Crystal; Space group; Theory; Result
PbBi6S4; R-3m; DFT (r2SCAN); "spectral bandwidth of optical hyperbolicity 0.00 eV; C* 4; perceptual lightness L* 73; CIELAB red–green component -1; b* component in CIE L*a*b* color space -4; planar-surface αs 56 %"
Ta4Ag7Al29; P4/mmm; DFT (r2SCAN); "spectral bandwidth of optical hyperbolicity 0.00 eV; C* 4; perceptual lightness L* 88; CIELAB red–green component 0.00; b* component in CIE L*a*b* color space 4; smallest principal plasma frequency ħω_p 3.19 eV"
Au3Ga; Cmce; DFT (r2SCAN); "spectral bandwidth of optical hyperbolicity 0.00 eV; C* 5; perceptual lightness L* 87; CIELAB red–green component 1; b* component in CIE L*a*b* color space 5; smallest principal plasma frequency ħω_p 6.10 eV"
CaAu; Pm-3m; DFT (r2SCAN); "spectral bandwidth of optical hyperbolicity 0.00 eV; C* 21; perceptual lightness L* 70; CIELAB red–green component 20; b* component in CIE L*a*b* color space -8; smallest principal plasma frequency ħω_p 6.99 eV"
Pd2Pb5Te2; R-3m; DFT (r2SCAN); "spectral bandwidth of optical hyperbolicity 0.00 eV; C* 9; perceptual lightness L* 87; CIELAB red–green component 0.00; b* component in CIE L*a*b* color space 9; smallest principal plasma frequency ħω_p 4.26 eV"
tantalum arsenide (TaAs); P-6m2; DFT (r2SCAN); "spectral bandwidth of optical hyperbolicity 0.00 eV; C* 4; perceptual lightness L* 75; CIELAB red–green component 0.00; b* component in CIE L*a*b* color space 4; smallest principal plasma frequency ħω_p 1.68 eV"
Mg6GaGe2; P-62m; DFT (r2SCAN); "spectral bandwidth of optical hyperbolicity 0.41 eV; C* 5; perceptual lightness L* 84; CIELAB red–green component -5; b* component in CIE L*a*b* color space -1; smallest principal plasma frequency ħω_p 2.77 eV"
Ba5C24F8; P-3; DFT (r2SCAN); "spectral bandwidth of optical hyperbolicity 0.42 eV; C* 7; perceptual lightness L* 38; CIELAB red–green component 2; b* component in CIE L*a*b* color space -7; smallest principal plasma frequency ħω_p 0.00 eV"